cubic RuYNaH₆ (F-43m) | PBEsol | ΔHf -0.55 eV atom⁻¹
tetragonal Ca₂Sr₂Sb₂S (I4/mmm), in the Sr₂Ca₂Bi₂S lattice | r²SCAN-L | calculated smallest valence-to-conduction band gap at the same k-point 1.404 eV
SrGaAs (P3m1), on the lattice of SrGaSb | r²SCAN | mean NN distance 2.926 Å | mean bond length between the As site and its 3 nearest neighbours 2.777 Å
monoclinic Pt₅Ge (C2/m) | BEEF-vdW | ΔHf -0.14 eV atom⁻¹